Within DFT-r2SCAN, Nb2Al3C4 [P63/mmc] is found to have a DOS near EF (about ±0.4 eV) of 0.141 states/eV per atom.

monoclinic SnCSe4 [C2, #5] (at 7.5 GPa) was studied in TPSS, where its DOS near EF (about ±0.4 eV) equals 0.392 states/eV per atom.

Within DFT (LDA), trigonal B6NP2As3 [P3m1, #156] is found to have a DOS near EF (about ±0.4 eV) of 0.032 states/eV per atom.

Within DFT-r2SCAN, tetragonal Co7PtPd6 [P4/mmm, #123] is found to have a DOS near EF (about ±0.4 eV) of 0.865 states/eV per atom, a spin polarization P close to the Fermi level of -70.13 % and a maximum atom-resolved spin moment of 2.094 Bohr magnetons.

Sn [Pm-3m] (started as Pm-3m) was studied in revPBE (remark: doubtful), where its DOS near EF (about ±0.4 eV) equals 0.600 states/eV per atom.

Within DFT-r2SCAN, hexagonal MgCo6Ge6 [P6/mmm, #191] is found to have a DOS near EF (about ±0.4 eV) of 0.442 states/eV per atom.

hexagonal ZrCo6Ge3Si3 [P-6m2, #187] (at 6 GPa) was studied in MS2, where its DOS near EF (about ±0.4 eV) equals 0.462 states/eV per atom.

orthorhombic WMo5C6 [Amm2, #38] (-1.5% uniaxial strain along [001], other dimensions held) was studied in DFT-PBEsol, where its DOS near EF (about ±0.4 eV) equals 0.208 states/eV per atom, its strain energy per atom equals 4.981 meV per atom and its axial stress under uniaxial loading (tensile positive) equals -10.46 GPa.

AuCuSn2 [P3m1] (-2% uniaxial strain along [0001]) was studied in r2SCAN+D3(BJ), where its DOS near EF (about ±0.4 eV) equals 0.314 states/eV per atom.

orthorhombic VWO5 [Pmm2, #25] (+3% biaxial strain in the (001) plane) was studied in DFT-PBE, where its DOS near EF (about ±0.4 eV) equals 0.265 states/eV per atom, its spin polarization P close to the Fermi level equals 27.87 %, its maximum atom-resolved spin moment equals 0.630 Bohr magnetons, its strain energy per atom equals 29.97 meV per atom and its mean in-plane normal stress in the tension-positive convention equals 11.76 GPa.

monoclinic La2PbSnS6 [P2_1/c, #14] (-1.2% uniaxial strain along [100]) was studied in DFT-PBEsol, where its DOS near EF (about ±0.4 eV) equals 0.215 states/eV per atom, its strain energy per atom equals 0.536 meV per atom and its axial stress under uniaxial loading (tensile positive) equals -0.546 GPa.

Within DFT-PBE, MnSe2 [Pa-3] (spins alternating (111) planes) is found to have a DOS near EF (about ±0.4 eV) of 0.703 states/eV per atom, a maximum atom-resolved spin moment of 1.755 Bohr magnetons and a total energy relative to the ferromagnetically initialized calculation of -29.15 meV per Mn atom. As measured, MnSe2 (cubic, Pa-3) has an ordered moment of 5 μB (for Mn, 4.2 K).

orthorhombic HfNb3Si8 [C222, #21] was studied in LAK, where its DOS near EF (about ±0.4 eV) equals 0.271 states/eV per atom.

monoclinic ordered PdTe0.5Se1.5 [Pc, #7] (-4.5% biaxial strain in the (001) plane, other dimensions held) was studied in optB88-vdW, where its DOS near EF (about ±0.4 eV) equals 0.541 states/eV per atom.

Within RPBE, WMo7N8 [Cm] (at 9 GPa) is found to have a DOS near EF (about ±0.4 eV) of 0.399 states/eV per atom.

orthorhombic NbMo3S8 [Imm2, #44] (+1.6% biaxial strain in the (010) plane) was studied in PBE+D3(BJ) (remark: doubtful), where its DOS near EF (about ±0.4 eV) equals 0.235 states/eV per atom.

Within vdW-DF, NbWMo2S8 [Imm2] is found to have a DOS near EF (about ±0.4 eV) of 0.242 states/eV per atom.

orthorhombic Nb2Se5 [Pmmn, #59] was studied in DFT-PBE, where its DOS near EF (about ±0.4 eV) equals 0.412 states/eV per atom.

Within DFT (LDA), rhombohedral antimony (started as R-3m) (remark: doubtful) is found to have a DOS near EF (about ±0.4 eV) of 0.205 states/eV per atom.

Within DFT-PBE, 312 MAX phase Ti3C2Ge (-0.75% biaxial strain in the (0001) plane) is found to have a DOS near EF (about ±0.4 eV) of 0.304 states/eV per atom.

Within DFT (LDA), monoclinic ordered Ta0.75Nb0.25O2 [P2/m, #10] is found to have a DOS near EF (about ±0.4 eV) of 0.403 states/eV per atom.

TiHf2NbO8 [Pmmm] (+2.4% biaxial strain in the (100) plane, other dimensions held) was studied in DFT-PBEsol (remark: doubtful), where its DOS near EF (about ±0.4 eV) equals 0.280 states/eV per atom, its spin polarization P close to the Fermi level equals 25.84 % and its strain energy per atom equals 18.75 meV per atom.

Ag5Pb2O6 [P-31m] (-1% biaxial strain in the (11-20) plane) was studied in DFT-PBE, where its DOS near EF (about ±0.4 eV) equals 0.115 states/eV per atom, its strain energy per atom equals 1.372 meV per atom and its mean in-plane normal stress in the tension-positive convention equals -1.270 GPa.

trigonal GaB5N3P3 [P3m1, #156] (at 4.5 GPa) was studied in optB88-vdW, where its DOS near EF (about ±0.4 eV) equals 0.098 states/eV per atom.

TaW3Te8 [Imm2] was studied in DFT (LDA) (remark: doubtful), where its DOS near EF (about ±0.4 eV) equals 0.293 states/eV per atom.

Within DFT (LDA), trigonal Zr4SSe6Te [P3m1, #156] (+1% biaxial strain in the (0001) plane) is found to have a DOS near EF (about ±0.4 eV) of 0.171 states/eV per atom.

Within vdW-DF2, BaSnN3 [Pm-3m] is found to have a DOS near EF (about ±0.4 eV) of 1.112 states/eV per atom.

Within DFT-PBEsol, monoclinic Hf8C3N3 [C2/m, #12] (C2/m order with 67% unlike pairs) is found to have a DOS near EF (about ±0.4 eV) of 0.442 states/eV per atom and a configurational energy relative to the ordered C2/m structure containing 33% unlike pairs of -11.62 meV per atom.

orthorhombic SnGeSi [Pmm2, #25] (+0.75% uniaxial strain along [001]) was studied in DFT-r2SCAN, where its DOS near EF (about ±0.4 eV) equals 0.073 states/eV per atom, its strain energy per atom equals 0.353 meV per atom and its axial stress under uniaxial loading (tensile positive) equals 0.638 GPa.

Within DFT-PBE, tetragonal W2F5 [P4/mmm, #123] is found to have a DOS near EF (about ±0.4 eV) of 0.796 states/eV per atom.

Within DFT-r2SCAN, hexagonal Ta2Al3C4 [P6_3/mmc, #194] (-2% biaxial strain in the (11-20) plane) is found to have a DOS near EF (about ±0.4 eV) of 0.125 states/eV per atom, a strain energy per atom of 12.38 meV per atom and a mean in-plane normal stress in the tension-positive convention of -9.024 GPa.

tetragonal CsRbAg2F6 [P4/mmm, #123] (P4/mmm order with 67% unlike pairs) was studied in DFT-PBEsol (remark: doubtful: the cells may differ in a second way, such as a distortion that only some of them made, so their differences needn't come from the stated change), where its DOS near EF (about ±0.4 eV) equals 0.274 states/eV per atom and its energy relative to the I422 ordering equals -0.016 meV per atom.